Crystal  Space group  Case  Functional  E_vac − E_F [eV]
Ti2VC2  R-3m  (0001) surface  r²SCAN  3.9